1. AlRh (Pm-3m), vacancy-mediated lithium diffusion, substitutional on the Rh site, paired with V_Rh: RPBE on r²SCAN geometries (remark: not checked against measurements; an upper bound; activation energies built on it missed their lab check) migration barrier (in all three dimensions) 3.17 eV, top of the highest hop in which the guest moves (above the lowest guest-vacancy pair) 1.72 eV
2. diffusion of the pair of substitutional S and a vacancy on Al sites along the coincidence interface of Al3Sc(111) with two sheets of graphene, 3:16 coincidence cell, 30° rotation, graphene strained 1.8% and 1.8%: rev-vdW-DF2 (remark: the same calculation in r2SCAN missed its lab check; an idealized interface) migration barrier (along [10-1]) 1.46 eV, migration barrier (along [-12-1]) 1.46 eV, migration barrier in the easiest direction minus the bulk's 0.22 eV, migration barrier in the easiest direction minus the bulk's, plus the segregation energy -1.50 eV